crystal, symmetry, system, functional, remark, result
rhombohedral TiTaVC2, "R3m, rhombohedral", -, DFT-PBEsol, without LO-TO splitting, ω_max(Γ) 684 cm-1
tetragonal LiTlSe2, "I-42d, tetragonal", -, DFT-PBEsol, without LO-TO splitting, ω_max(Γ) 360 cm-1
MgCN2, R-3m, +2.4% biaxial strain in the (0001) plane, DFT-PBEsol, -, V/N 11 A^3/atom
cubic Al3GaAs4, "P-43m, cubic", -, DFT-PBEsol, -, B0 71 GPa